crystal & space group & method & result \\
\hline
C8H10BaN2O7 & C2/c & r2SCAN+rVV10 & elastic constant (C46) -2.4 GPa \\
cubic MgHfPdZn & F4̄3m, no. 216 & DFT-r2SCAN & reflectance (450 nm) 40 %; reflectance (550 nm) 40 %; reflectance (633 nm) 49 %; reflectance (650 nm) 53 % \\
tetragonal LaFeSn & P4/nmm, no. 129 & DFT-r2SCAN & states at Fermi level with spin-orbit coupling 0.52 per eV per atom \\
orthorhombic Ni₅Rh₆Zn & Immm, no. 71 & DFT-r2SCAN & nearest neighbours (Ni–Rh) 2.54 Å; nearest neighbours (Ni–Ni) 2.58 Å; nearest neighbours (Rh–Zn) 2.62 Å \\
orthorhombic SrAu₂In₄ & Cmmm, no. 65 & DFT-r2SCAN & resistivity times mean free path along worst axis 25.6 ×10⁻¹⁶ Ω m² \\
orthorhombic Gd₂GaGe & Amm2, no. 38 & DFT-r2SCAN & field gradient Vzz (Ga) -6.14 ×10²¹ V/m²; field gradient's asymmetry (Ga) 0.85; quadrupole coupling size (Ga) 25.4 MHz; highest NQR line (Ga) 14.1 MHz; field gradient Vzz (Ge) -6.09 ×10²¹ V/m²; field gradient's asymmetry (Ge) 0.53 \\
BiTi4S8 & F-43m & DFT-r2SCAN & states at Fermi level with spin-orbit coupling 0.48 per eV per atom \\
orthorhombic Sc₅Rh₆In & Immm, no. 71 & DFT-r2SCAN & energy of formation -1.02 eV/atom \\